## hexagonal MgCoOS (P6₃mc, #186)
HSE06 results
calculated band gap: 2.60 eV

## tetragonal Ag₂CuSbSe₄ (I4̄2m, #121)
r2SCAN+rVV10 results
elongation of the equilibrium crystal shape: 1.04
flatness of the crystal's equilibrium form: 1
area fraction of the dominant facet family in the Wulff shape: 36 %
Wulff-averaged surface energy: 0.39 J m⁻²
formation energy ΔEf for a 5 nm crystallite: -0.056 eV atom⁻¹
equilibrium morphology sphericity: 0.955